DFT results

According to transition-state theory on rev-vdW-DF2//r²SCAN+rVV10, the reaction O-AlMeCl* + O3 → O-AlCl(CH2-OOOH)* (oxidant's insertion; following O-H* + AlMe2Cl → O-AlMeCl* + CH4; the grafted Al is bonded to one O and one OH of the surface) on alpha-cristobalite SiO2 (101) surface, single silanol coverage 4.9 /nm² (1.63 nm² supercell) (remark: not checked against measurements; one determinant describes ozone poorly; the saddle may be that of another motion) has a lg(k/s⁻¹), adsorbed state → TS, at 300 °C of 6.1 and a lg(k/s⁻¹), adsorbed state → TS, at 400 °C of 7.0.